DFT results

compound, symmetry, method, remark, formation energy from the elements [eV per atom]
trigonal sodium lithium manganese hydride (Na2LiMnH6), #164, PBEsol, -, -0.18
trigonal copper titanium nitride (Cu2TiN2), #164, PBEsol, -, -0.45
monoclinic Cr-Al-In compound Cr3Al4In4, #8, r2SCAN, not the ground state, 0.14
monoclinic calcium scandium titanium phosphide (CaSc2TiP4), #10, r2SCAN, -, -1.39
monoclinic ordered AlTeCl0.5Br0.5, #8, r2SCAN+rVV10+SOC, -, -1.02
Cu4IrNiAl6, P4mm, r2SCAN, -, -0.43
tetragonal barium copper gold arsenide (Ba4CuAuAs2), #123, HSE06, -, -0.88
triclinic niobium zirconium tungsten carbide (NbZrW2C4), #2, MACE-MPA-0 (machine-learned potential), -, -0.28